Simulation summary

- the reaction AlH2I* → AlH2* + I* on Al-terminated Al3Ti(110): harmonic transition-state theory on rev-vdW-DF2 (remark: this method missed its lab check on barriers) log10 of the forward rate constant in s⁻¹ (200 °C) 10.7, log10 of the forward rate constant in s⁻¹ (300 °C) 11.1, log10 of the forward rate constant in s⁻¹ (400 °C) 11.4, log10 of the backward rate constant in s⁻¹ (300 °C, per site at unit coverages) 11.9, log10 of the reaction probability per collision from the gas (300 °C) 0.0
- reaction cyclo[C(CH2CH3)CH2CHCHCHCH]* → PhEt* + H* on Ru(10-15), PhEt: ethylbenzene: harmonic transition-state theory on optB88-vdW//rev-vdW-DF2 (remark: the same calculation in rev-vdW-DF2 missed its lab check on barriers) log10 of the forward rate constant in s⁻¹ (200 °C) 8.7, log10 of the forward rate constant in s⁻¹ (300 °C) 9.5, log10 of the forward rate constant in s⁻¹ (400 °C) 10.0, log10 of the backward rate constant in s⁻¹ (300 °C, per site at unit coverages) 3.4
- surface reaction NH3(ads) + I(ads) → NH2(ads) + HI(ads) on N-terminated ε-TaN(10-11): harmonic transition-state theory on RPBE//rev-vdW-DF2 log10 of the forward rate constant in s⁻¹ (200 °C, per site at unit coverages) -11.2, log10 of the forward rate constant in s⁻¹ (300 °C, per site at unit coverages) -7.1, log10 of the forward rate constant in s⁻¹ (400 °C, per site at unit coverages) -4.2, log10 of the backward rate constant in s⁻¹ (300 °C, per site at unit coverages) 4.4
- bond-breaking step that turns adsorbed SiHI2 into adsorbed SiI2 plus hydrogen adatom on Co/Si-terminated CoSi2(110): harmonic transition-state theory on RPBE//rev-vdW-DF2 log10 of the forward rate constant in s⁻¹ (200 °C) 12.7, log10 of the forward rate constant in s⁻¹ (300 °C) 12.8, log10 of the forward rate constant in s⁻¹ (400 °C) 12.9
- H-transfer step from adsorbed CH3NH2 to the Rh(111) surface, CH3NH2* → CH3NH* + H*: harmonic transition-state theory on RPBE//rev-vdW-DF2 log10 of the forward rate constant in s⁻¹ (200 °C) 1.0, log10 of the forward rate constant in s⁻¹ (300 °C) 3.2, log10 of the forward rate constant in s⁻¹ (400 °C) 4.7, log10 of the backward rate constant in s⁻¹ (300 °C, per site at unit coverages) 4.9, log10 of the reaction probability per collision from the gas (300 °C) -8.9
- the reaction BH2OH* → BHOH* + H* on Mo(321): harmonic transition-state theory on r2SCAN+rVV10//rev-vdW-DF2 (remark: the same calculation in rev-vdW-DF2 missed its lab check on barriers) log10 of the forward rate constant in s⁻¹ (200 °C) 12.2, log10 of the forward rate constant in s⁻¹ (300 °C) 12.4, log10 of the forward rate constant in s⁻¹ (400 °C) 12.6, log10 of the backward rate constant in s⁻¹ (300 °C, per site at unit coverages) 5.7, log10 of the reaction probability per collision from the gas (300 °C) 0.0
- OCH(O)NCHO* dissociation into NCHO* and HCOO* on Cu(111): harmonic transition-state theory on optB88-vdW//rev-vdW-DF2 (remark: the same calculation in rev-vdW-DF2 missed its lab check on barriers) log10 of the forward rate constant in s⁻¹ (200 °C) 9.0, log10 of the forward rate constant in s⁻¹ (300 °C) 9.8, log10 of the forward rate constant in s⁻¹ (400 °C) 10.3, log10 of the backward rate constant in s⁻¹ (300 °C, per site at unit coverages) 3.4
- CHCHCHCHCHC* → CHCHCHCHC* + CH* step on the Al-terminated (110) facet of γ-TiAl: harmonic transition-state theory on optB88-vdW//rev-vdW-DF2 (remark: the same calculation in rev-vdW-DF2 missed its lab check on barriers) log10 of the forward rate constant in s⁻¹ (200 °C) 6.8, log10 of the forward rate constant in s⁻¹ (300 °C) 7.9, log10 of the forward rate constant in s⁻¹ (400 °C) 8.7, log10 of the backward rate constant in s⁻¹ (300 °C, per site at unit coverages) -0.5